First-principles data

| formula | symmetry | method | result |
|---|---|---|---|
| MgSc2SiO6 | R3 | DFT (r2SCAN) | volume 10.0 Å³ per atom |
| NaCoF3 | Pnma | r²SCAN+U | density 3.94 g/cm³; energy above competing phases -6 meV/atom |